Simulation summary

When an isolated Pb adatom on clean β-Mo2N(001) is calculated with rev-vdW-DF2, the distance to the closest Mo atom at the energetically most favorable site is 2.94 Å, the adatom height at the lowest-energy site, relative to the outermost atom of the clean surface is 1.78 Å, the net Bader charge at the lowest-energy adsorption site is -0.10 e and the abs(m_s) of the adatom from Hirshfeld partitioning, lowest-energy adsorption site is 0.00 μ_B.
We ran DFT (PBEsol) on a single Ni adatom on Mo(100) and found that its adatom–Mo bond length (shortest) at the lowest-barrier diffusion transition state is 2.33 Å, its h_TS of the easiest hop (zero at the clean surface's outermost atom) is 0.81 Å, its Bader charge in the transition state (TS) of the easiest hop is -0.47 e and its abs(μ_spin) on the adatom (Hirshfeld, easiest-hop saddle) is 0.00 μ_B.